Calculated properties

InGaSb2(100) [zincblende (110)]/ZnTe(110) interface by r2SCAN+rVV10 with dielectric-dependent hybrid r2SCAN band edges (remark: not checked against measurements) -> valence band offset (InGaSb2 relative to ZnTe) 1.08 eV, conduction band offset (InGaSb2 relative to ZnTe) -1.17 eV